First-principles data

PET-OMat-S (machine-learned potential) predicts that monoclinic ZrNb2MoN4 (space group P2/m, #10) has a minimum optical phonon frequency ω_min at the Γ point (imaginary modes negative) of -89.27 1/cm.

PBEsol predicts that CsCl-type MgPd (+3% strain along [001], no Poisson relaxation) has a minimum optical phonon frequency ω_min at the Γ point (imaginary modes negative) of 233.1 1/cm.

PBE gives rhombohedral Nb3V3As2 (space group R32, #155) a minimum optical phonon frequency ω_min at the Γ point (imaginary modes negative) of 133.2 1/cm.

PBEsol gives trigonal ordered Mg0.5Cd0.5S (space group P3m1, #156) a minimum optical phonon frequency ω_min at the Γ point (imaginary modes negative) of 59.70 1/cm.

MACE-MPA-0 (machine-learned potential) predicts that rhombohedral MgCdGaAl3O8 (space group R3m, #160) has a minimum optical phonon frequency ω_min at the Γ point (imaginary modes negative) of 147.2 1/cm.

PBEsol gives Sn2GeSiO8 (space group I-4) a minimum optical phonon frequency ω_min at the Γ point (imaginary modes negative) of 97.71 1/cm, a mean high-frequency relative permittivity of 4.791 and a directionally averaged long-wavelength refractive index of 2.189.

PET-OMAD-S (machine-learned potential) gives sinoite (Si2N2O) a minimum optical phonon frequency ω_min at the Γ point (imaginary modes negative) of 179.7 1/cm.

SevenNet-0 (machine-learned potential) gives monoclinic ScGaAl2O6 (space group Pm, #6) a minimum optical phonon frequency ω_min at the Γ point (imaginary modes negative) of -46.85 1/cm.